Simulation summary

Crystal	System	Functional	Remark	Isotropic hyperfine interaction with the ²⁹Si nucleus [MHz]	²⁹Si anisotropic hyperfine parameter b (with A∥ = a + 2b) [MHz]
Si (silicon)	Au-F pair (Au_{Si}–F_{i}), charge 0, spin 1, about Cs symmetry, nucleus: Si with 4 Si at 2.34 to 2.36 Å, 3.74 Å from the atom with the most spin	r2SCAN on HSE06 geometries	the ground state is unsure; the isotropic part lacks core polarization	-19.1	-2.68
4H-silicon carbide	Mg-H pair (Mg_{Si}–H_{i}), 4H polytype, charge 0, spin 1/2, on the quasi-cubic site of Si, about C1 symmetry, nucleus: Si with 4 C at 1.85 to 1.89 Å, 1.85 Å from the atom with the most spin, the higher in isotropic coupling's size of 2 such	DD-PBE0 on HSE06 geometries	the isotropic part lacks core polarization	26.2	-1.46